DFT results

Formula	System	Functional	Remark	Energy difference from the polar Pca2_1 phase, E − E(Pca2_1) [meV per formula unit]
P21/c Hf₀.₂₅Zr₀.₇₅O₂ with 6.25% of the cations replaced by Sr, charge-balanced by O vacancies at 3.12% site concentration	zero stress, one Zr₂₃Hf₇Sr₂O₆₂ special quasirandom structure (SQS)	PBEsol	not checked against measurements	-30.8
monoclinic (P21/c) Hf0.25Zr0.75O2 with La on 12.5% of the cation sites and compensating vacancies on 3.12% of the O sites	stress-free, one quasi-random Zr21Hf7La4O62 cell	r2SCAN	not checked against measurements; the polar phase is strongly distorted	-10.6
Al,P co-doped antipolar orthorhombic Pbca Hf₀.₅Zr₀.₅O₂ with 3.12% Al and 3.12% P on the cation sites	zero stress, one Hf₁₅Zr₁₅AlPO₆₄ special quasirandom structure (SQS)	r2SCAN	not checked against measurements	6.3
tetragonal (P42/nmc) HfO2 with Eu on 12.5% of the cation sites and compensating vacancies on 3.12% of the O sites	stress-free, one quasi-random Hf28Eu4O62 cell	HSE06 on r2SCAN+rVV10 geometries	the same calculation in r2SCAN+rVV10 missed its lab check; the tetragonal cell is distorted, and is tetragonal only on average	-16.0
Al:Hf₀.₇₅Zr₀.₂₅O₂ in the non-polar Pbcn phase, with Al on 6.25% of cation sites and compensating V_O on 1.56% of O sites	zero stress, one Hf₂₃Zr₇Al₂O₆₃ special quasirandom structure (SQS)	r2SCAN	not checked against measurements	23.0
antipolar orthorhombic (Pbca) Hf0.75Zr0.25O2 with Ti on 6.25% of the cation sites	stress-free, one quasi-random Hf23Zr7Ti2O64 cell	PBEsol	not checked against measurements	-13.5
antipolar orthorhombic HfO₂ (space group Pbca) with substitutional lanthanum at 6.25% of cation sites, charge-compensating vacancies at 1.56% of O sites and uncompensated vacancies at another 3.12% of O sites	zero stress, one Hf₃₀La₂O₆₁ special quasirandom structure (SQS)	LDA	not checked against measurements	-15.0
Cr-doped tetragonal (P42/nmc) Hf₀.₅Zr₀.₅O₂ with Cr on 18.8% of cation sites and compensating vacancies on 4.69% of O sites	zero stress, one Hf₁₃Zr₁₃Cr₆O₆₁ special quasirandom structure (SQS)	r2SCAN+rVV10	this method missed its lab check; the tetragonal cell is distorted, and is tetragonal only on average; an electronic state is unsure	3.3
tetragonal (P42/nmc) phase of HfO₂ with cation-site Sc on 3.12% of cation sites and anion-site H on 1.56% of anion sites	zero stress, one Hf₃₁ScO₆₃H special quasirandom structure (SQS)	PBEsol	the same calculation in r2SCAN+rVV10 missed its lab check	72.3
Ba,Ta co-doped antipolar orthorhombic Pbca HfO₂ with 6.25% Ba and 12.5% Ta on the cation sites	zero stress, one Hf₂₆Ta₄Ba₂O₆₄ special quasirandom structure (SQS)	LDA	not checked against measurements	-19.3
monoclinic (P21/c) ZrO2 with N on 3.12% of the anion sites and Cl on 3.12% of the anion sites	stress-free, Zr32O60N2Cl2 cell	r2SCAN	not checked against measurements	-59.8
tetragonal (P42/nmc) phase of ZrO₂ with cation-site Y on 3.12% of cation sites and anion-site H on 1.56% of anion sites	zero stress, one Zr₃₁YO₆₃H special quasirandom structure (SQS)	HSE06 on r2SCAN+rVV10 geometries	the same calculation in r2SCAN+rVV10 missed its lab check	29.8